DFT results

| Formula | Symmetry | System | Theory | Remark | Result |
|---|---|---|---|---|---|
| Sr3Ta2O8 | R-3m, #166 | -1% [1-100] uniaxial strain | MACE-MPA-0 (machine-learned potential) | - | volume 16.4 Å³/atom |
| YGaBr6 | Fm-3m, #225 | - | SevenNet-0 (machine-learned potential) | without LO-TO splitting | highest zone-center phonon frequency 209 cm-1 |
| Pd6AuCu | P4/mmm, #123 | +2.4% [001] uniaxial strain | r²SCAN | - | volume 14.9 Å³/atom |
| C10H12P2O4 | P-1, #2 | external pressure of 2 GPa | SOGGA11 | - | mean electron effective mass 1.92 m_e |
| Zn2SSe | Cm, #8 | +0.5% [100] uniaxial strain | Stillinger-Weber (force field) | - | volume 21.5 Å³/atom |
| InPt5Pd2 | I4/mmm, #139 | - | MACE-MPA-0 (machine-learned potential) | - | elastic constant C44 78.81 GPa; Poisson's ratio (Hill average) 0.366; longitudinal speed of sound in a polycrystal 3.979 km/s; transverse speed of sound in a polycrystal 1.827 km/s; elastic Debye temperature 243.2 K |
| ReNiSn | F-43m, #216 | - | GGA-PBEsol | - | elastic constant C12 137.9 GPa; elastic constant C44 49.84 GPa; largest spin moment on one atom 1.645 μB; Poisson's ratio (Hill average) 0.364; longitudinal speed of sound in a polycrystal 4.500 km/s; transverse speed of sound in a polycrystal 2.078 km/s |
| V2RuIrRh8 | C2/m, #12 | - | r²SCAN | - | shortest distance from V to its first shell of neighbours 2.633 Å; longest distance from V to its first shell of neighbours 2.679 Å |
| KTmO2 | R-3m, #166 | - | GGA-PBEsol | - | density of states within about 0.2 eV of the Fermi level 1.573 states/eV per atom; mean Fermi velocity 0.340 10⁵ m/s; spin polarisation near the Fermi level -100 %; largest spin moment on one atom 1.803 μB |
| C3H9IPb | P21/m | - | PET-OMAD-S+D3(BJ) (machine-learned potential) | - | lowest optical phonon at the zone centre (negative if imaginary) -82.33 cm⁻¹ |
| BaZnIn6 | P4/mmm | - | mTASK | - | density of states within about 0.2 eV of the Fermi level 0.268 states/eV per atom |
| Ca2ScPd4Ge3 | P-4m2, #115 | - | DFT-LDA | doubtful: it includes the strain energy of another functional's geometry | formation energy -0.80 eV/atom |